Crystal  Symmetry  System  Theory  Result
Ca3InV4(PO4)8  Cm, #8  -  r2SCAN+U  rigidity modulus 58 GPa; Young's modulus 144 GPa
Nb3Mo2Ru  P4/mmm  (213) surface  r2SCAN meta-GGA  specific surface energy 2.87 J/m2